Calculated properties

C54 TiSi2(001) / 15.4 O atoms per nm² / bcc Mo(110) junction, stack given bottom-up, 4 surface cells matched to 11, strains of up to 2%, close-packed rows twisted 13° from one crystal to the next, shortest axis a, longest axis c by r2SCAN (remark: an idealized interface; a lower structure may exist) => shortest O-Si distance 1.60 Å, shortest O-Ti distance 1.80 Å, shortest O-Mo distance 2.22 Å
O at the asymmetric 61.9° grain boundary (1 -5 5)/(-7 -1 1) (Σ17) in fluorite CoSi2, lowest arrangement found, 3.96 solute atoms per nm² by r2SCAN (remark: the solute changed the boundary's structure; a lower structure may exist; without spin, though a magnetic state lies lower) => shortest O-Si distance 1.66 Å, mean Bader charge of the O solute atoms -1.70 e, mean Voronoi volume of the O solute atoms 12.6 Å³
interstitial O at the (011) twin boundary in MnP-type NiSi, 3.01 solute atoms per nm² by r2SCAN => shortest O-Si distance 1.65 Å, shortest O-Ni distance 1.98 Å, Bader charge of the O solute -1.43 e, expansion normal to the boundary, relative to the clean one 0.34 Å
titanium disilicide in #63, O_i diffusion, rate-limiting transition state for 3D diffusion, O with 2 Si and 2 Ti neighbors by r2SCAN => shortest O-Si distance 1.66 Å, shortest O-Ti distance 2.00 Å, distance of O from the nearest ideal Si site 1.28 Å, length of O's hop 1.12 Å